Simulation summary

CaGeBr6 (space group Fm-3m) / PET-MAD-S 1.6 (machine-learned potential) / bulk modulus 24 GPa
RbYbSe2 (space group P63/mmc) / GGA-PBEsol / bulk modulus 41 GPa
CoGaAl2 (space group Cmcm) / MACE-MPA-0 (machine-learned potential) / bulk modulus 120 GPa
KAg2AsCl6 (space group R-3) / PET-MAD-S 1.6 (machine-learned potential) / bulk modulus 17 GPa
TeAsBr (space group C2/m) / r2SCAN+D3(BJ) / bulk modulus 25 GPa
AuCu3-type UIr3 / LDA / bulk modulus 314 GPa
VMn3Se6 (space group R-3) / SevenNet-0 (machine-learned potential) / bulk modulus 45 GPa
CaY3Ga8 (space group R3m) / PET-OMAD-S (machine-learned potential) / bulk modulus 68 GPa
Ti2Ni3 (space group Cmcm) / MEAM (force field) (remark: doubtful: it relaxed to a cell whose proportions differ from the given one's by over 8%) / bulk modulus 136 GPa
Ga2O3 (space group P63/mmc) / GGA-PBEsol / bulk modulus 203 GPa; vs expt.: Ga2O3 (β, C2/m): bulk modulus = 185 GPa (Voigt average from measured single-crystal stiffnesses)
Cu2CdSiS2Se2 (space group Fmm2) / MACE-MPA-0 (machine-learned potential) / bulk modulus 62 GPa
MgHg2SSe2 (space group Cmc21) / GGA-PBEsol / bulk modulus 52 GPa
CuAlSTe (space group P1) / MACE-MPA-0 (machine-learned potential) / bulk modulus 54 GPa
B6PBi3Sb2 (space group P3m1) / PET-OMat-S (machine-learned potential) / bulk modulus 92 GPa
UCo5Si3 (space group P4/mmm) / GGA-PBEsol / bulk modulus 174 GPa
Sb2SSe2 (space group P-3m1) / r2SCAN+rVV10 / bulk modulus 36 GPa
CrCo2B4 (space group Immm) / GGA-PBEsol / bulk modulus 321 GPa
Pb4CdS3Se2 (space group R3m) / SevenNet-l3i5 (machine-learned potential) / bulk modulus 46 GPa
HfTaZr2Ge2 (space group P4mm) / GGA-PBEsol / bulk modulus 144 GPa
MnFe2PtNi2 (space group Pmmm) / SevenNet-l3i5 (machine-learned potential) (remark: doubtful: it relaxed to a cell whose proportions differ from the given one's by over 8%) / bulk modulus 220 GPa
TiMoTaSe6 (space group P3m1) / r2SCAN+rVV10 / bulk modulus 42 GPa
Fe4CoNi3 (space group P4/mmm) / PET-OMat-S (machine-learned potential) / bulk modulus 159 GPa
GaSe2 (space group P1) / GGA-PBEsol (remark: doubtful: this method may have relaxed the cell to another structure than the given one) / bulk modulus 27 GPa
CdHg3S2Te2 (space group R3m) / MACE-MPA-0 (machine-learned potential) / bulk modulus 39 GPa